crystal  symmetry  case  method  result  measured
Zn3SeTe2  Pmm2  -  TPSSh  computed minimum vertical band gap 1.688 eV  -
In3AlP2As2  Cmm2  -  SCAN  computed minimum vertical band gap 0.981 eV  -
PbFe₂S₄  I4/m  -  HSE06 hybrid DFT  computed minimum vertical band gap 2.191 eV; largest atomic spin magnetic moment 3.726 μB  -
MgCdSSe  P3m1  -1.5% biaxial strain in the (0001) plane  DD-PBE0  computed minimum vertical band gap 2.514 eV  -
RbK2TlBr4  P2/m  +3.6% biaxial strain in the (001) plane, other dimensions held  RS-DDH+SOC  computed minimum vertical band gap 5.853 eV  -
TlKF₂  R3̄m  -  r2SCAN meta-GGA  computed minimum vertical band gap 3.956 eV  -
Mg₃ZnO₄  Pmm2  at 16 GPa  LC-ωPBE  computed minimum vertical band gap 10.55 eV  -
zircon-type YVO₄  -  -4.5% biaxial strain in the (001) plane, other dimensions held  DD-r2SCANH  computed minimum vertical band gap 5.550 eV  unstrained YVO4 (I41/amd): band gap 3.8 eV
BaCaIn₂AsP  C2/m  -  r2SCAN meta-GGA  computed minimum vertical band gap 0.501 eV  -
Cd3Zn2STe4  Imm2  -  HSE06 hybrid DFT  computed minimum vertical band gap 1.552 eV; harmonic mean of the directional hole effective masses 0.287 m₀  -
K2Ca2SbAs  P4mm  -  HSE06 hybrid DFT  computed minimum vertical band gap 2.244 eV  -
RaAuSeF  P4/nmm  -  HSE12s  computed minimum vertical band gap 1.142 eV; harmonic mean of the directional hole effective masses 0.534 m₀  -
Mg₂HgZn₂Se₅  R3m  -  r2SCAN+D3(BJ)  computed minimum vertical band gap 1.081 eV  -
Ba₂SH₂  P3̄m1  -  DD-r2SCANH  computed minimum vertical band gap 4.376 eV  -
InGa₃P₄  Amm2  on the lattice of InGa3As4  HSE06 hybrid DFT  computed minimum vertical band gap 1.270 eV  -
Ga₅AlSb₅As  P3m1  -  MN12-SX  computed minimum vertical band gap 0.585 eV  -
CsBrF₂  R3̄m  -0.75% biaxial strain in the (0001) plane  HSE06 hybrid DFT  computed minimum vertical band gap 4.897 eV  -
AlB₂N₃  Imm2  -1% biaxial strain in the (010) plane  HSE06 hybrid DFT  computed minimum vertical band gap 4.715 eV  -
ScInS₂  R3̄m  -0.5% biaxial strain in the (0001) plane  DFT-LDA  computed minimum vertical band gap 1.292 eV  -
LiNbO3-type MgTiO3  R3c  +2% uniaxial strain along [11-20], other dimensions held  DD-r2SCANH  computed minimum vertical band gap 6.003 eV  unstrained MgTiO3 (geikielite, R-3): band gap 3.7 eV
SrPb₅Te₆  C2/m  on the lattice of SrCa5Te6  B1WC  computed minimum vertical band gap 1.542 eV  -
ZnAlBO₄  I4̄  -  DFT (PBEsol)  computed minimum vertical band gap 4.332 eV  -
ScZnRhO₄  Imma  +1.5% biaxial strain in the (100) plane  GW (G0W0 from PBE)  computed minimum vertical band gap 1.749 eV  -
BeCu2BrCl3  Cm  -  RS-DDH  computed minimum vertical band gap 4.896 eV  -